First-principles data

A knocked-on oxygen atom in IGZO (layered, Ga/Zn-ordered structure, axes b < a < c, bonded to 2 Ga and 2 Zn, 182-atom cell at 0 K, kicked about 3° off the line of one of its bonds, towards that neighbour, 3° from pointing at a bonded neighbour, 82° from the c axis, on a line that passes 0.1 Å from the Ga atom 1.9 Å ahead, one trajectory after a recoil of 35.7 eV) was studied in r²SCAN molecular dynamics, where its number of Ga lattice sites left unoccupied equals 0.00, its number of In lattice sites left unoccupied equals 0.00, its number of O lattice sites left unoccupied equals 1, its number of Zn lattice sites left unoccupied equals 0.00, its number of displaced atoms remaining (interstitial, off-site or antisite) equals 2 and its number of atoms that replaced another atom of the same element equals 0.00.